Computed values

Q: What does PET-MAD-S 1.6 (machine-learned potential) give for the Ba2Cu2BiS5(010) surface (C2/m, #12) (6.0 Å film)?
A: The γ_surf is 0.66 J/m^2.

Q: What does DFT (PBEsol) give for the In2BSb3(100) surface (I-4m2, #119) (6.4 Å film)?
A: The γ_surf is 0.47 J/m^2.